DFT-r2SCAN predicts that boron trapped by the carbon vacancy in hexagonal Ta<sub>2</sub>AlC (space group P6<sub>3</sub>/mmc) (remark: not checked against measurements; the lowest interstitial has a host atom off its site, which may take a high barrier to reach; in the undisturbed crystal it would dissolve less, bind to vacancies more strongly and perhaps move faster) has a base-10 logarithm of the number of vacancies per host atom needed to bind half of the boron atoms at 100 °C of -40.4, a base-10 logarithm of the number of vacancies per host atom needed to bind half of the boron atoms at 400 °C of -22.3 and a base-10 logarithm of the number of vacancies per host atom needed to bind half of the boron atoms at 800 °C of -13.9.
ωB97X-D3(BJ) gives the transition state of the gas-phase protolysis MoF5 + H2O2 → Mo(OOH)F4 + HF (doublet path) a distance between the Mo and F atoms of the bond being broken of 2.14 Å, a Mo–F Mayer BO (bond being broken) of 0.46, a distance between the H and O atoms of the bond being broken of 1.26 Å, a H–O Mayer BO (bond being broken) of 0.40, a d(Mo–O) of the forming bond of 2.01 Å and a Mayer's bond order for the nascent molybdenum-oxygen bond of 0.80.
r2SCAN+rVV10 predicts that an Al<sub>2</sub>Te<sub>3</sub> monolayer (α-In<sub>2</sub>Se<sub>3</sub> prototype) (in a form with sixfold metals and the middle anion centred (AbCaB), on its own relaxed lattice) (remark: not checked against measurements) has an energy relative to the polar phase of 276.46 meV per 5-atom cell.
r2SCAN+rVV10 gives a wurtzite Al<sub>0.67</sub>Sc<sub>0.33</sub>N(0001) film sandwiched between Ti-terminated TiN(111) electrodes under short-circuit conditions (8 cation planes thick, ordered alloy with zigzag chains of the rarer cation, rock-salt TiN strained to fit the film, single domain, with 1/3 F added for each outermost cation at its top interface, polarized toward the top interface, at the interface that the polarization points toward) (remark: not checked against measurements; the electrode is strained by up to 5.6%) an interfacial Al–Ti contact density (Al in the film, Ti in the electrode) of 10.9 per nm², a shortest contact distance between film Al and electrode Ti atoms of 3.25 Å and an average Al(film)–Ti(electrode) contact distance of 3.25 Å.
DFT-r2SCAN gives nitrogen-site bismuth (Bi<sub>N</sub>) in trigonal divanadium nitride (space group P-31m) (the lowest of the inequivalent sites) a Bi Bader charge of -1.05 e, an atomic magnetic moment of bismuth of 0 μ_B, a defect relaxation volume of 21.8 Å³ and a shortest bismuth-vanadium distance of 2.39 Å.
r2SCAN + T-matrix and Boltzmann transport gives nitrogen at an interstitial site (N<sub>i</sub>) in α-alumina (space group R-3c) (charge +3, no free-carrier scattering, 1e20 defects/cm³, averaged over directions) (remark: this method missed its lab check on dopants that give free carriers; the defect's scattering is probably a little low) a lattice thermal conductivity at 300 K with a boundary scattering length of 20 nm of 9.92 W/(m·K), a lattice thermal conductivity at 300 K with a boundary scattering length of 100 nm of 15.5 W/(m·K) and a lattice thermal conductivity at 300 K with a boundary scattering length of 1000 nm of 23.1 W/(m·K).
DFT-PBEsol predicts that the band of the rock of CH3 bonded to Si (mixed with the rock of CH3 bonded to Mo and Si; the higher in wavenumber of 2 such; one mode per cell) at the reacting site before the step F* + SiMe3* → SiMe3F (earlier: SiMe3F dissociates at its bond to F) on clean Mo(110) (1.1 nm² cell) (remark: not checked against measurements) has an infrared intensity per cell for polarization perpendicular to the surface of 0.2 km/mol.
r2SCAN+rVV10//rev-vdW-DF2 gives Al(CH3CH(CH2)CH3)Cp adsorbed on Al/Cu-terminated η2-CuAl(001) (axes b < c < a) (remark: the same calculation in rev-vdW-DF2 missed its lab check) a formation energy relative to Al(s), CH<sub>4</sub>(g) and H<sub>2</sub>(g) of 8.29 eV.
r2SCAN ΔSCF on r2SCAN+rVV10 geometries predicts that a surface O atom (bonded to 2 Ta, and to Hf of the adsorbate; 1.9 Å below the adsorbate-free surface's top heavy atom) beside the adsorbed product of the step O-H* + O-Hf(NMe2)3* → (O)2Hf(NMe2)2* + HNMe2 (earlier: Hf(NMe2)4 binds at O-H and loses NMe2 as HNMe2) on amorphous Ta2O5 with 4.7 OH per nm² (coverage 0.79 per nm²) (remark: its lab check passed, but had no case like this; one small patch, and a learned potential made the glass; the surface is metastable, as it has a lower form; the product may have lower forms) has an O 1s core ionization energy (relative to the vacuum level of the surface with no adsorbate, calibrated using one experimental peak) of 535.23 eV, an O 1s binding energy shift relative to the substrate peak of -0.01 eV, a ΔBE_initial(O 1s) vs. substrate peak of -0.15 eV and a final-state component of the O 1s CLS (referenced to the substrate line) of 0.14 eV.
transition-state theory with Eckart tunneling on ωB97M-V//ωB97X-D3(BJ) predicts that the gas-phase ligand exchange MoO2F2 + SiH2I2 → MoO2FI + SiH2FI (remark: not checked against measurements) has a log10 P<sub>rxn</sub> (per collision, T = 100 °C, high-pressure limit) of -11.5, a log10 P<sub>rxn</sub> (per collision, T = 200 °C, high-pressure limit) of -10.3, a log10 P<sub>rxn</sub> (per collision, T = 300 °C, high-pressure limit) of -9.5 and a log10 P<sub>rxn</sub> (per collision, T = 400 °C, high-pressure limit) of -8.9.
r2SCAN with HSE06 band edges gives oxygen-site arsenic (As<sub>O</sub>) in m-hafnium oxide (on the 4e site with 3 Hf + 1 O neighbours at a mean 2.19 Å, in the growth that favours it most, with chemical potentials relative to the elements of -0.22 eV for As and -4.67 eV for O) (remark: an unsure finite-size correction; not checked against measurements) a charge-state +7 formation energy (E<sub>F</sub> at the VB maximum) of -9.23 eV and a charge-state +6 formation energy (E<sub>F</sub> at the VB maximum) of -7.77 eV.
ωB97M-V//r2SCAN+rVV10 predicts that the reaction OH* + aniline → NHPh* + H2O (surface group's replacement) on hydroxylated hexagonal La2O3(0001), with 10.0 OH per nm² (1.20 nm² cell) (remark: not checked against measurements; a more strongly bound state lies off this path) has a binding energy before reaction (negative if bound) of -0.94 eV.